Simulation summary

Task: estimate the detailed balance with unit sticking on r2SCAN+rVV10//rev-vdW-DF2 result for the CHCCHCO/Rh(100) adsorption system (remark: the same calculation in rev-vdW-DF2 missed its lab check on binding energies).
Answer: log10 of the desorption rate constant in s⁻¹ at 200 °C -33.9, log10 of the desorption rate constant in s⁻¹ at 300 °C -24.6 and log10 of the desorption rate constant in s⁻¹ at 400 °C -18.1

Q: What does detailed balance with unit sticking on rev-vdW-DF2 give for Al(CH3CH(CH2)CH3)2Cp adsorbed on Al/Cu-terminated η2-CuAl(001) (axes b < c < a) (remark: this method missed its lab check on binding energies; an adsorbate's ring lies on the surface, and has nearly left its metal)?
A: The log10 of the desorption rate constant in s⁻¹ at 200 °C is 1.8, the log10 of the desorption rate constant in s⁻¹ at 300 °C is 5.1 and the log10 of the desorption rate constant in s⁻¹ at 400 °C is 7.3.

Q: What does detailed balance with unit sticking on rev-vdW-DF2 give for CH3CH2CH3 adsorbed on the (100) facet of NiAl with Al as the terminating layer (remark: this method missed its lab check on binding energies)?
A: The log10 of the desorption rate constant in s⁻¹ at 200 °C is 12.3, the log10 of the desorption rate constant in s⁻¹ at 300 °C is 12.6 and the log10 of the desorption rate constant in s⁻¹ at 400 °C is 12.9.

Task: estimate the detailed balance with unit sticking on rev-vdW-DF2 result for CH3N(CH3)CH2C(CH3)O adsorbed on Al/Cu-terminated θ-CuAl2 (101) slab (remark: this method missed its lab check on binding energies).
Answer: log10 of the desorption rate constant in s⁻¹ at 200 °C -1.0, log10 of the desorption rate constant in s⁻¹ at 300 °C 2.7 and log10 of the desorption rate constant in s⁻¹ at 400 °C 5.2

Task: estimate the detailed balance with unit sticking on r2SCAN+rVV10//rev-vdW-DF2 result for Al(MeCp)Cl2 adsorbed on Al-terminated D023-ZrAl3(110) (remark: the same calculation in rev-vdW-DF2 missed its lab check on binding energies).
Answer: log10 of the desorption rate constant in s⁻¹ at 200 °C -6.8, log10 of the desorption rate constant in s⁻¹ at 300 °C -2.5 and log10 of the desorption rate constant in s⁻¹ at 400 °C 0.4

Task: estimate the detailed balance with unit sticking on r2SCAN+rVV10//rev-vdW-DF2 result for cyclo[CH(SiI3)CHCHCHCH] adsorbed on Si/Ti-terminated C54-TiSi2(131) (axes a < b < c) (remark: the same calculation in rev-vdW-DF2 missed its lab check on binding energies; some starts fell apart, so it may be short-lived).
Answer: log10 of the desorption rate constant in s⁻¹ at 200 °C -4.8, log10 of the desorption rate constant in s⁻¹ at 300 °C -0.6 and log10 of the desorption rate constant in s⁻¹ at 400 °C 2.3

Q: What does detailed balance with unit sticking on RPBE//rev-vdW-DF2 give for MoOI3 adsorbed on the (110) facet of Mo5Si3 with Si as the terminating layer (remark: the same calculation in rev-vdW-DF2 missed its lab check on binding energies)?
A: The log10 of the desorption rate constant in s⁻¹ at 200 °C is -1.4, the log10 of the desorption rate constant in s⁻¹ at 300 °C is 2.3 and the log10 of the desorption rate constant in s⁻¹ at 400 °C is 4.8.

Q: What does detailed balance with unit sticking on rev-vdW-DF2 give for cyclo[C(CH3)(SiH3)CHCHCHCH](ads) on HfSi(210) (Si-terminated, axis convention b < c < a) (remark: this method missed its lab check on binding energies)?
A: The log10 of the desorption rate constant in s⁻¹ at 200 °C is -2.2, the log10 of the desorption rate constant in s⁻¹ at 300 °C is 1.4 and the log10 of the desorption rate constant in s⁻¹ at 400 °C is 3.9.

Q: What does detailed balance with unit sticking on optB88-vdW//rev-vdW-DF2 give for CH3C(CH2)NH2 on the Co/Si-terminated (110) surface of CoSi2 (remark: the same calculation in rev-vdW-DF2 missed its lab check on binding energies)?
A: The log10 of the desorption rate constant in s⁻¹ at 200 °C is 1.1, the log10 of the desorption rate constant in s⁻¹ at 300 °C is 4.2 and the log10 of the desorption rate constant in s⁻¹ at 400 °C is 6.3.

Task: estimate the detailed balance with unit sticking on rev-vdW-DF2 result for CH3CH(CH3)CH(CH3)CH3 on the Al/Ru-terminated (110) surface of RuAl (remark: this method missed its lab check on binding energies).
Answer: log10 of the desorption rate constant in s⁻¹ at 200 °C 8.4, log10 of the desorption rate constant in s⁻¹ at 300 °C 9.8 and log10 of the desorption rate constant in s⁻¹ at 400 °C 10.7